Calculated properties

BSi2P (I-42d) was studied in mBEEF (remark: doubtful), where its conduction-band effective mass equals 0.31 mₑ.